First-principles data

RuWP2 [P63/mmc] by r²SCAN -> density 10.07 g cm⁻³, mean nearest-neighbour (NN) spacing 2.416 Å, unit cell dimension a 3.336 Å, unit-cell edge length c 11.87 Å, average distance from the Ru site to its 6 nearest neighbors 2.402 Å
CuTe<sub>2</sub>Tl [I-42d] by r²SCAN -> density 6.903 g cm⁻³, mean nearest-neighbour (NN) spacing 2.660 Å, unit cell dimension a 6.307 Å, unit-cell edge length c 12.65 Å, average distance from the Tl site to its 4 nearest neighbors 2.913 Å
BCaKN<sub>2</sub> [I-4m2] by HSE -> density 1.890 g cm⁻³, mean nearest-neighbour (NN) spacing 1.831 Å, unit cell dimension a 4.788 Å, unit-cell edge length c 9.046 Å, average distance from the K site to its 4 nearest neighbors 2.564 Å
AgAl<sub>4</sub>Cu [R-3m] by r²SCAN -> density 4.533 g cm⁻³, mean nearest-neighbour (NN) spacing 2.492 Å, unit cell dimension a 4.153 Å, unit-cell edge length c 20.55 Å, average distance from the Ag site to its 8 nearest neighbors 2.608 Å
Li<sub>3</sub>Lu<sub>2</sub>S<sub>6</sub>Sc [P-31m] by r²SCAN -> density 4.397 g cm⁻³, mean nearest-neighbour (NN) spacing 2.642 Å, unit cell dimension a 6.466 Å, unit-cell edge length c 6.341 Å, average distance from the S site to its 6 nearest neighbors 2.676 Å
AsZr [R3m] by GGA-PBEsol -> density 6.946 g cm⁻³, mean nearest-neighbour (NN) spacing 2.677 Å, unit cell dimension a 3.740 Å, unit-cell edge length c 19.68 Å, shortest distance between zirconium and a neighbouring atom 2.644 Å
Pb<sub>3</sub>Se<sub>2</sub>Te<sub>2</sub>Zn [Amm2] by r²SCAN -> density 7.273 g cm⁻³, mean nearest-neighbour (NN) spacing 2.763 Å, unit cell dimension a 4.354 Å, unit-cell parameter b 11.84 Å, unit-cell edge length c 9.748 Å, average distance from the Pb site to its 4 nearest neighbors 3.086 Å
BrHfN [P4/nmm] by GGA-PBEsol -> density 7.785 g cm⁻³, mean nearest-neighbour (NN) spacing 2.435 Å, unit cell dimension a 3.660 Å, unit-cell edge length c 8.676 Å, average distance from the Hf site to its 4 nearest neighbors 2.086 Å
CaSiN2 [Cmce] by HSE -> density 3.180 g cm⁻³, mean nearest-neighbour (NN) spacing 1.876 Å, unit cell dimension a 5.399 Å, unit-cell parameter b 10.95 Å, unit-cell edge length c 6.793 Å, average distance from the Ca site to its 6 nearest neighbors 2.654 Å
SrSb2Sc2O7 [R32] by r²SCAN -> density 3.997 g cm⁻³, mean nearest-neighbour (NN) spacing 2.001 Å, unit cell dimension a 5.669 Å, unit-cell edge length c 23.87 Å, average distance from the Sb site to its 3 nearest neighbors 1.964 Å
Mg<sub>7</sub>S<sub>2</sub>Se<sub>3</sub>Te<sub>2</sub> [R3m] by r²SCAN -> density 3.170 g cm⁻³, mean nearest-neighbour (NN) spacing 2.555 Å, unit cell dimension a 4.244 Å, unit-cell edge length c 73.16 Å, average distance from the Mg site to its 4 nearest neighbors 2.608 Å
Mg4SiGe3N8 [P1] by r²SCAN -> density 4.130 g cm⁻³, mean nearest-neighbour (NN) spacing 1.874 Å, unit cell dimension a 5.122 Å, unit-cell parameter b 5.440 Å, unit-cell edge length c 6.570 Å, mean separation ⟨d⟩ between silicon and its 4 closest neighbors 1.757 Å
Ni3GaSi2 [P6/mmm] by r²SCAN -> density 6.467 g cm⁻³, mean nearest-neighbour (NN) spacing 2.362 Å, unit cell dimension a 4.888 Å, unit-cell edge length c 3.747 Å, average distance from the Ga site to its 6 nearest neighbors 2.444 Å
AsHgP [R3m] by GGA-PBEsol -> density 7.111 g cm⁻³, mean nearest-neighbour (NN) spacing 2.713 Å, unit cell dimension a 3.396 Å, unit-cell edge length c 21.49 Å, average distance from the P site to its 3 nearest neighbors 2.372 Å
Cd<sub>2</sub>O<sub>6</sub>SbY [R3] by HSE -> density 6.731 g cm⁻³, mean nearest-neighbour (NN) spacing 2.057 Å, unit cell dimension a 5.583 Å, unit-cell edge length c 14.57 Å, average distance from the Sb site to its 6 nearest neighbors 1.991 Å
ordered TlGaS<sub>1.5</sub>Se<sub>0.5</sub> [R3m] by r2SCAN+D3(BJ) -> density 5.927 g cm⁻³, mean nearest-neighbour (NN) spacing 2.495 Å, unit cell dimension a 3.818 Å, unit-cell edge length c 48.17 Å, average distance from the Tl site to its 4 nearest neighbors 2.630 Å
HfPd3 [Pm-3m] by r²SCAN -> density 13.10 g cm⁻³, mean nearest-neighbour (NN) spacing 2.815 Å, unit cell dimension a 3.981 Å, average distance from the Hf site to its 12 nearest neighbors 2.815 Å
CdZnSc4O8 [F-43m] by r²SCAN -> density 4.625 g cm⁻³, mean nearest-neighbour (NN) spacing 2.080 Å, unit cell dimension a 8.868 Å, average distance from the Sc site to its 6 nearest neighbors 2.115 Å
In<sub>2</sub>MgSSe<sub>3</sub> [P1] by r²SCAN -> density 4.424 g cm⁻³, mean nearest-neighbour (NN) spacing 2.524 Å, unit cell dimension a 5.814 Å, unit-cell parameter b 5.853 Å, unit-cell edge length c 7.069 Å, mean separation ⟨d⟩ between selenium and its 3 closest neighbors 2.596 Å
In2Al4AsPSb4 [Cm] by r²SCAN -> density 4.510 g cm⁻³, mean nearest-neighbour (NN) spacing 2.608 Å, unit cell dimension a 22.57 Å, unit-cell parameter b 4.310 Å, unit-cell edge length c 7.462 Å, lattice parameter β (conventional cell) 109.3 deg
AgAs<sub>2</sub>Au<sub>3</sub>Ba<sub>4</sub>P<sub>2</sub> [Imm2] by r²SCAN -> density 7.546 g cm⁻³, mean nearest-neighbour (NN) spacing 2.877 Å, unit cell dimension a 4.523 Å, unit-cell parameter b 18.14 Å, unit-cell edge length c 7.829 Å, mean separation ⟨d⟩ between silver and its 3 closest neighbors 2.621 Å
ordered Cs<sub>0.5</sub>K<sub>0.5</sub>Li<sub>2</sub>As<sub>0.5</sub>P<sub>0.5</sub> [Pmm2] by HSE -> density 2.598 g cm⁻³, mean nearest-neighbour (NN) spacing 2.752 Å, unit cell dimension a 4.399 Å, unit-cell parameter b 6.822 Å, unit-cell edge length c 6.511 Å, average distance from the K site to its 20 nearest neighbors 3.896 Å
GaHf<sub>2</sub>Li [Fm-3m] by r²SCAN -> density 10.15 g cm⁻³, mean nearest-neighbour (NN) spacing 2.846 Å, unit cell dimension a 6.572 Å, average distance from the Li site to its 8 nearest neighbors 2.846 Å
NaFe2IO6 [R3] by HSE -> density 4.890 g cm⁻³, mean nearest-neighbour (NN) spacing 1.931 Å, unit cell dimension a 5.452 Å, unit-cell edge length c 14.15 Å, average distance from the Na site to its 6 nearest neighbors 2.461 Å